DFT results

Crystal	Space group	System	Theory	Remark	Result
Ag5Rb	P6/mmm	-	BEEF-vdW	doubtful	D(E) averaged from about 0.2 eV below to about 0.2 eV above E_F 0.270 states/eV per atom
AuF2	Cmce	-1% axial strain in the [001] direction	vdW-DF2	-	D(E) averaged from about 0.2 eV below to about 0.2 eV above E_F 0.622 states/eV per atom; E(ε) − E(0) 0.122 meV/atom; longitudinal stress in uniaxial tension (+) or compression (−) -0.217 GPa
PSiTa	P4/nmm	-	DFT (PBEsol)	-	D(E) averaged from about 0.2 eV below to about 0.2 eV above E_F 0.229 states/eV per atom; isotropic shear modulus μ (Hill approximation) 111.9 GPa; Hill-averaged Young's modulus 280.7 GPa; elastic stiffness c11 330.6 GPa; elastic stiffness c12 119.1 GPa; elastic stiffness c13 96.24 GPa
CuS	F-43m	-	WC	-	D(E) averaged from about 0.2 eV below to about 0.2 eV above E_F 0.792 states/eV per atom; mean Fermi velocity ⟨v_F⟩ 5.097 10⁵ m/s
RuSZr	F-43m	-	WC	-	D(E) averaged from about 0.2 eV below to about 0.2 eV above E_F 0.128 states/eV per atom
Al2Bi2In3	C2/m	-	DFT (PBEsol)	-	D(E) averaged from about 0.2 eV below to about 0.2 eV above E_F 0.430 states/eV per atom
AlBGa2Sb4	P3m1	(0001) biaxial strain, ε_∥ = +2%, ε_⊥ = 0	hybrid DFT (HSE06)	-	D(E) averaged from about 0.2 eV below to about 0.2 eV above E_F 0.028 states/eV per atom; E(ε) − E(0) 9.099 meV/atom; mean in-plane stress (negative in compression) 2.671 GPa
Ca3Y	Pm-3m	-	hybrid DFT (HSE06)	-	D(E) averaged from about 0.2 eV below to about 0.2 eV above E_F 0.782 states/eV per atom; mean Fermi velocity ⟨v_F⟩ 5.367 10⁵ m/s
PdS2Sn	R-3m	cell parameters taken from PdSnSe2	WC	-	D(E) averaged from about 0.2 eV below to about 0.2 eV above E_F 0.756 states/eV per atom; mean Fermi velocity ⟨v_F⟩ 5.252 10⁵ m/s
MoPd4	I4/m	+1% biaxial strain in the (001) plane	SCAN	-	D(E) averaged from about 0.2 eV below to about 0.2 eV above E_F 0.776 states/eV per atom
In2Se	Cmcm	-	hybrid DFT (HSE06)	-	D(E) averaged from about 0.2 eV below to about 0.2 eV above E_F 0.188 states/eV per atom
Pt2S3Te	P3m1	+1.5% biaxial strain in the (0001) plane	r2SCAN+D3(BJ)	-	D(E) averaged from about 0.2 eV below to about 0.2 eV above E_F 0.166 states/eV per atom; E(ε) − E(0) 4.777 meV/atom; mean in-plane stress (negative in compression) 2.553 GPa
Co2PtPdSi2	P4mm	+2.25% uniaxial strain along [110]	DFT (PBEsol)	-	D(E) averaged from about 0.2 eV below to about 0.2 eV above E_F 0.776 states/eV per atom; E(ε) − E(0) 4.601 meV/atom; longitudinal stress in uniaxial tension (+) or compression (−) 5.008 GPa
V2NSb	P63/mmc	-	HISS+SOC	-	D(E) averaged from about 0.2 eV below to about 0.2 eV above E_F 0.539 states/eV per atom
Ni3Pb	Pm-3m	-	revTPSS	-	D(E) averaged from about 0.2 eV below to about 0.2 eV above E_F 0.688 states/eV per atom; mean Fermi velocity ⟨v_F⟩ 1.408 10⁵ m/s
AlIn4PSb4	R3m	-	v2-sregTM	-	D(E) averaged from about 0.2 eV below to about 0.2 eV above E_F 0.034 states/eV per atom